Calculated properties

Zr-O bond-breaking step in wet etching of ZrO2 (modeled by the Zr(OH)3-OZr(OH)3 cluster) by liquid water, 1 M etchant, no further explicit water, hydrolysis by ωB97M-V/SMD//B3LYP-D4 (remark: this method missed its lab check; includes the metal's uptake of water; the metal may hold too few waters; forms with a further bridge, which can be much lower, were left out) => ΔGRC relative to isolated reactants (T = 25 °C) -16.3 kJ/mol, Gibbs free energy of activation for Zr–O bond cleavage at 25 °C relative to the separated reactants 38.1 kJ/mol, G_rel of the product complex (25 °C, reference: infinitely separated reactants) 32.6 kJ/mol
the aqueous cleavage of the Sn-O bond of Sn(OH)-OSnOH (a cluster model of SnO) by HF with H3O⁺, 3 further explicit waters, etchant at 1 mol/L, its parts already together, a path on which the metal first binds the new group by LC-ωPBE-D3(BJ)/SMD//B3LYP-D4 (remark: this method missed its lab check; includes the metal's uptake of water; the metal may hold too few waters; forms with a further bridge, which can be much lower, were left out) => ΔGRC relative to isolated reactants (T = 25 °C) -132.4 kJ/mol, Gibbs free energy change at 25 °C from the separated reactants to transition state 1 (Sn-F bond-forming step) -115.1 kJ/mol, Gibbs free energy of the intermediate (bond intact, new non-water ligand on the metal) relative to the separated reactants at 25 °C -160.4 kJ/mol, G_rel of the product complex (25 °C, reference: infinitely separated reactants) -141.0 kJ/mol
H3PO4-mediated Sc–O bond scission in the Sc2O3 model cluster Sc(OH)2(H2O)-OSc(OH)2(H2O) in water, 3 added explicit waters, c(etchant) = 1 mol/L, via initial addition of the new group to the metal by r2SCAN-D4/SMD//B3LYP-D4 (remark: this method missed its lab check; a structure keeps a stray imaginary mode; includes the metal's uptake of water; the metal may hold too few waters; forms with a further bridge, which can be much lower, were left out) => ΔGRC relative to isolated reactants (T = 25 °C) -120.2 kJ/mol
aqueous cleavage of the Si-H bond of Si-H at a corner of a ten-atom cage cut from silicon and capped with H, as on a (111) face (a cluster model of silicon) by water (helped by NH3), 3 additional explicit water molecules, 1 M etchant, associative mechanism by ωB97M-V/C-PCM//B3LYP-D4 (remark: this method missed its lab check) => ΔGRC relative to isolated reactants (T = 25 °C) 39.8 kJ/mol, first transition-state free energy with respect to infinitely separated reactants (silicon–oxygen bond formation and hydrogen transfer, 25 °C) 89.1 kJ/mol, Gibbs free energy of the first intermediate (adduct) relative to the separated reactants at 25 °C 71.1 kJ/mol, ΔG of TS2 vs. separated reactants (Si–H cleavage, 25 °C) 129.1 kJ/mol, relative Gibbs energy ΔG of INT2 (bond cleaved, incoming group bound to the central atom, 25 °C, separated reactants as zero) 105.6 kJ/mol, G_rel of the product complex (25 °C, reference: infinitely separated reactants) -14.4 kJ/mol